First-principles data

LAK on r2SCAN geometries run on amorphous In-Ga-Zn-O (In:Ga:Zn = 5:1:6), O atom (bonded to 2 In and 2 Zn; to 3 In and 1 Zn without the defect; 2.99 Å from the defect) at an O vacancy holding two H (charge +2; as one H on metal and a hydroxyl; the missing O was bonded to 1 In and 3 Zn; nearest metals Zn at 1.8 Å, In at 2.0 Å, Zn at 2.4 Å, Zn at 2.4 Å and In at 3.6 Å) (remark: such values missed their lab check; a learned potential made the glass; includes a lasting rearrangement of the glass) finished: ¹⁷O C_Q = -1.68 MHz
DD-PBE0 on HSE06 geometries run on sapphire (aluminium oxide), Ge_Al, charge 0, spin 1/2, about C3 symmetry, nucleus: Ge with 6 O at 1.97 to 2.12 Å, part of the defect and with the most spin (remark: this charge is never the stable one; the isotropic part lacks core polarization) finished: ⁷³Ge isotropic HF parameter a = -1680 MHz, ⁷³Ge axial hyperfine parameter b (defined by A∥ = a + 2b) = -0.59 MHz